PBE predicts that K<sub>4</sub>GeCS<sub>6</sub> (P-62m) has a theoretical band gap of 1.55 eV.
PBE+U predicts that LiMnO2 (P2/c) (+3% shear strain between [001] and [010]) has a net moment of 0.00 μB/atom.
MACE-MPA-0 (machine-learned potential) gives In2GaP2As (I-4m2) a bulk modulus of 64 GPa.
RPBE gives InAlBi2 (Pmmm) a bulk modulus of 42 GPa.
PET-OMAD-S (machine-learned potential) gives NaBi<sub>2</sub> (Fd-3m) a shear modulus (Hill average) of 8.12 GPa, a Young's modulus (Hill average) of 22.58 GPa, an elastic constant C11 of 39.50 GPa, an elastic constant C12 of 31.28 GPa, an elastic constant C44 of 12.79 GPa and a Poisson's ratio (Hill average) of 0.389.
PBE predicts that C14 ScFe<sub>2</sub> (P6<sub>3</sub>/mmc) (at the lattice parameters of TaFe<sub>2</sub>) has a mean distance to the nearest neighbour of 2.519 Å and a mean distance from the Sc site to its 16 nearest neighbours of 2.839 Å.
PBE+U predicts that SrMn3Sn4O12 (Im-3) has an energy of formation of -2.18 eV/atom.
LDA predicts that SbAsP<sub>2</sub> (P1) (under +6.75% shear between [010] and [100]) (remark: without LO-TO splitting) has a top optical phonon of 327 cm-1.
revPBE+D3(BJ) gives MgZnO<sub>2</sub> (P4/mmm) (-0.75% (100) biaxial strain) an energy relative to the unstrained cell of 1.209 meV/atom and a mean in-plane stress, positive in tension of -2.676 GPa.
PBEsol predicts that WRu<sub>2</sub>Co<sub>3</sub> (P3m1) has a net moment of 0.51 μB/atom.
PBE gives yttrium chromite (Pnma) (under +3.6% shear between [100] and [001]) (remark: not the ground state) a largest spin moment on one atom of 2.929 μB. Experimentally, unstrained YCrO3 (Pnma) has an ordered moment of 2.96 μB (for Cr, 4.2 K).
PBEsol gives MgZn<sub>3</sub>O<sub>4</sub> (P3m1) (-3.6% (0001) biaxial strain) a volume of 11.4 Å³/atom.
PBEsol predicts that a nanosheet of Sb<sub>2</sub>Se<sub>2</sub>Te (biaxially strained in plane by +1.5%) has a mean electron mass of 0.10 m_e.
PBEsol gives Pt<sub>2</sub>Co<sub>2</sub>GeSi<sub>3</sub> (Pm) (+2.4% biaxial (001) strain at constant perpendicular cell length) a density of states within about 0.2 eV of the Fermi level of 0.248 states/eV per atom and a mean in-plane stress, positive in tension of 9.742 GPa.
PBE+U predicts that ScIn<sub>2</sub>Fe<sub>3</sub>O<sub>9</sub> (Cmc2<sub>1</sub>) has a theoretical gap between filled and empty bands at the mesh's k-points, which can be wider than the band gap (0 if under 0.1 eV) of 1.66 eV.
PBE predicts that GeZr<sub>2</sub>O<sub>6</sub> (C222) (at the lattice parameters of GeTi<sub>2</sub>O<sub>6</sub>) (remark: without LO-TO splitting) has a top optical phonon of 1067 cm-1.
r2SCAN gives VNbSe<sub>4</sub> (P2<sub>1</sub>/c) (remark: doubtful) a largest spin moment on one atom of 1.826 μB.
PBE gives lithium hexafluoroniobate (R-3) (at the lattice parameters of LiRhF<sub>6</sub>) a mean distance to the nearest neighbour of 1.926 Å and a mean distance from the Nb site to its 6 nearest neighbours of 1.914 Å.
LDA gives face-centered cubic ruthenium metal a density of states within about 0.2 eV of the Fermi level of 1.027 states/eV per atom and a mean Fermi velocity of 7.089 10⁵ m/s.
PBEsol gives TiCrSb<sub>2</sub> (P-3m1) a net moment of 0.48 μB/atom.
PET-OMat-S (machine-learned potential) gives MnFeNi<sub>2</sub> (Pmmm) (remark: not the ground state; doubtful: it relaxed to a cell whose proportions differ from the given one's by over 8%) an energy of formation of -0.03 eV/atom.
PBEsol gives CoPt<sub>2</sub>NiGe<sub>4</sub> (Pm) ([100] axis strained uniaxially by +0.8%) a volume of 14.5 Å³/atom.
PBE predicts that NbZr<sub>2</sub>Mo<sub>3</sub>N<sub>6</sub> (P3m1) has a lattice constant a of 3.205 Å, a lattice constant c of 14.86 Å, a density of 8.130 g/cm³ and a mean distance to the nearest neighbour of 2.179 Å.
PBE+U predicts that Ba<sub>3</sub>Cr<sub>2</sub>MnO<sub>9</sub> (C2) has a lattice constant a of 9.925 Å, a lattice constant b of 5.770 Å, a lattice constant c of 7.797 Å and a β of the conventional cell of 114.2 °.